DFT results

| Compound | Space group | Case | Theory | Remark | Result |
|---|---|---|---|---|---|
| MoReS4 | - | sheet, -0.8% biaxial strain in its plane | PET-OMAD-S (machine-learned potential) | - | strain energy per atom 1.433 meV per atom; average in-plane stress σ_2D (+ tensile, − compressive) -1.046 N/m |
| Hg3Cd3STe5 | Pmmm | at 6 GPa | r2SCAN+SOC | - | N(E) within ~0.4 eV of E_F 0.292 states/eV per atom |
| Ge2SSe | R-3m | at 6 GPa | PBE | without LO-TO splitting | highest optical phonon frequency at Γ 213 1/cm |
| In3GaS6 | R3 | +3% biaxial strain in the (0001) plane | r2SCAN | - | conduction-band effective mass 0.08 mₑ |
| In4O4SSe | Pmmm | +1% biaxial strain in the (001) plane | PET-MAD-S 1.6 (machine-learned potential) | - | strain energy per atom 2.326 meV per atom; average in-plane stress (tensile positive) 2.131 GPa |
| Pb6Se5Te | P3m1 | - | SevenNet-0 (machine-learned potential) | - | VRH shear modulus G 4.50 GPa; VRH-averaged elastic modulus E 12.79 GPa; second-order elastic constant C11 38.70 GPa; second-order elastic constant C12 37.89 GPa; second-order elastic constant C13 8.97 GPa; second-order elastic constant C33 57.92 GPa |
| Hf2Si2PBr | P4mm | on the lattice of Hf2Si2PCl | PET-OMAD-S (machine-learned potential) | - | second-order elastic constant C44 103.6 GPa |
| Mg3H4O5 | P-3m1 | +2% uniaxial strain along [1-100] | rev-vdW-DF2 | - | harmonic mean of the directional hole effective masses 1.321 mₑ; strain energy per atom 1.476 meV per atom; σ_uniaxial (tensile > 0) 3.204 GPa |